At the HISS level, N on Si's site near the interface of SiO2 on Si(001) (model 3) (3.9 Å into the Si from interface 1) (remark: one site in one model; the same calculation in HSE06 missed its lab check) shows an ε(+1/0) − E_VBM, Si of 0.05 eV and an ε(0/-1) − E_VBM, Si of 1.01 eV.